## CuAgCdGeS2Te2 [P1]
r²SCAN+D3(BJ) results
remark: doubtful: it includes the strain energy of another functional's geometry
mixing energy relative to Cu2CdGeS2Te2 and Ag2CdGeS2Te2 in the C2 structure: 0.408 meV/atom